First-principles data

- clean m-HfO₂(1̄11), surface O atom (bonded to 3 Hf, and to Zn of the adsorbate; 0.6 Å below the adsorbate-free surface's top heavy atom) beside intact adsorbed ZnEt2, coverage 0.76 per nm²: r2SCAN+rVV10 shortest O–Hf bond 2.13 Å, largest bond length d(O–Hf) 2.33 Å, O–Zn(ads) bond length 2.26 Å